Simulation summary

Crystal; Space group; System; Functional; Remark; Result
Mo(CH2CHCH2)3(CH2CHCH)(a) → Mo(CH2CHCH2)3(a) + CH2CHCH(a) on oxygen-precovered molybdenum (110) at 9.1 O nm⁻²; -; cell cross-section 1.75 nm^2; RPBE//rev-vdW-DF2; "the clean surface was searched harder than the layer; the clean surface's cell may differ in width; the clean surface's value is doubtful"; energy of the transition state less that on the clean surface, both relative to the gas 2.94 eV
Zr (zirconium); P6_3/mmc; Sn dissolved; DFT-r2SCAN; this method missed its lab check on differences between solutes; equilibrium activation energy of diffusion by vacancies, from its most stable site 3.13 eV
thermal HfSi ALD on Si-terminated HfSi(210) (b < c < a) using a HfBr4/SiH3Cl pulse sequence; -; doses: 10 Pa for 2 s then 100 Pa for 10 s, with 5 s purges; a mean-field microkinetic model on optB88-vdW//rev-vdW-DF2 (worse than guessing on published processes); "this model missed its lab check; no growth of HfSi; that may be false, as this functional puts deposition too far uphill"; "net Hf growth per cycle (400 °C) 0.00 atoms/nm²; net Si growth per cycle (400 °C) 0.00 atoms/nm²"
B on Si's site near the interface of SiO2 on Si0.75Ge0.25(001) strained to Si; -; 1.1 Å into the amorphous SiO2 from interface 1, at a site bonded to 4 O; DFT-HSE06; "one site in one model; shallow levels aren't counted"; stable charge across the gap of Si0.75Ge0.25 -1 e
cubic zinc selenide; -; Li–N complex (Li_Zn–N_Se), charge -1, C3v symmetry, local vibrational mode: the 2nd highest of 3, shared by the defect's N and Li, 2-fold degenerate; HSE06 at r2SCAN's lattice; the cell may be too small; harmonic wavenumber (64-site cell, one k-point) 337 cm-1
F diffusion within the Σ5 symmetric tilt grain boundary with (210) boundary plane and [001] tilt axis in fcc Rh; -; -; DFT-PBEsol; the same calculation in r2SCAN missed its lab check; "migration barrier of the interstitial F (along [001]) 0.79 eV; migration barrier of the interstitial F (along [1-20]) 1.25 eV"
monoclinic HfO2(-111) hydroxylated to 2.3 bridged and 2.3 terminal OH groups/nm²; -; "surface Hf atom (bonded to 6 O, and to F of the adsorbate; 1.6 Å below the adsorbate-free surface's top heavy atom) beside intact adsorbed SiMe3F, surface coverage 0.76 nm⁻²"; r2SCAN+rVV10; at best metastable, as a reacted form is lower; "shortest bond length Hf-O 2.03 Å; longest bond length Hf-O 2.25 Å; bond length Hf-F (to the adsorbate) 2.27 Å"
gaseous Si(GeH3)(NMe2)3; -; name: tris(dimethylamino)(germyl)silane; ωB97M-V without VV10//ωB97X-D3(BJ); -; dipole moment 2.08 D
one O atom on suspended 1H-WSe2 monolayer with a closest-spaced top–bottom pair of Se vacancies; -; TS geometry for crossing the membrane; r2SCAN+rVV10; bonds of the sheet break open; calculated gap between the filled and empty levels at Γ (in a periodic sheet of 79 atoms) 0.65 eV
gaseous Ru(CO)2(NH3); -; name: amminedicarbonylruthenium; binary-encounter-Bethe (BEB) theory on G0W0 levels//ωB97X-D3(BJ); not checked against measurements; "electron-impact ionization rate coefficient (Maxwellian electrons, kT = 2 eV) 1.8e-15 m³/s; electron-impact ionization rate coefficient (Maxwellian electrons, kT = 3 eV) 8.6e-15 m³/s; electron-impact ionization rate coefficient (Maxwellian electrons, kT = 5 eV) 3.7e-14 m³/s; electron-impact ionization rate coefficient (Maxwellian electrons, kT = 10 eV) 1.4e-13 m³/s"
amorphous In-Ga-Zn oxide (In:Ga:Zn = 3:2:1); -; "O atom (bonded to 2 In, 1 Ga and 1 Zn; 3.57 Å from the defect) at interstitial H (charge +1; as a hydroxyl; nearest metals Ga at 2.4 Å, Zn at 2.7 Å, In at 2.7 Å, Ga at 2.8 Å and In at 3.2 Å)"; HSE06 on r2SCAN geometries; "such values missed their lab check; a learned potential made the glass"; quadrupole coupling C_Q of ¹⁷O -2.84 MHz
(101) surface of α-cristobalite SiO2 with 4.9 Q³ silanols/nm²; -; "band of the C-C stretch of CH3 bonded to C (mixed with the Si-O stretch of O bonded to C and Si; O-C stretch of CH2 bonded to C and O; one mode per cell) at the reacting site after the step O-H* + SiMe3(OEt) → O-SiMe2(OEt)* + CH4, supercell cross-section 1.6 nm²"; r2SCAN+rVV10; the product may have lower forms; "mean length of the stretching bonds 1.507 Å; Cartesian force constant between the bond's two atoms (along the bond) 20.2 eV/Å²; share of the named motion in the band 28 %"
one additional Ir atom in a low-density amorphous SiO2 network; -; charge -1, Fermi level at the gap centre, ⟨lowest-energy site⟩ averaged over the simulation cells; DD-PBE0 on r2SCAN geometries; "not checked against measurements; the glass is a bond-switching model"; solution energy (against a free Ir atom) 1.00 eV
Cu2Al3; P-3m1; -; DFT-r2SCAN; not checked against measurements; bulk ballistic conductance per area at 300 K (along [1-210]) 0.547 ×10¹⁵ S/m²
OH⁻ cleavage of the Ge-O bond in GeH(SiH3)2-OH, a cluster model of SiGe, in aqueous solution; -; extra explicit waters: 3, etchant: 1 M, mechanism: associative; ωB97M-V/SMD//B3LYP-D4; this method missed its lab check; "Gibbs energy of the reactant complex relative to the separated reactants (25 °C) 12.9 kJ/mol; Gibbs energy of the first transition state relative to the separated reactants (Ge-O forms and H transfer, 25 °C) 32.7 kJ/mol; Gibbs energy of the intermediate relative to the separated reactants (adduct, 25 °C) 29.5 kJ/mol; Gibbs energy of the second transition state relative to the separated reactants (Ge-O breaks and H transfer, 25 °C) 36.9 kJ/mol; Gibbs energy of the product complex relative to the separated reactants (25 °C) 12.6 kJ/mol"
interstitial Cl in amorphous In-Ga-Zn-O with an In:Ga:Zn atomic ratio of 10:1:1; -; site where the -1 charge state is a chloride anion, Cl coordinated to three In atoms at 2.64, 2.72 and 2.94 Å, EF at the conduction band edge, with respect to 1/2 Cl2; HSE06 (relaxed in HSE06); "a learned potential made the glass; not checked against measurements; one site in one model; includes a lasting rearrangement of the glass"; formation energy (charge -1) -0.70 eV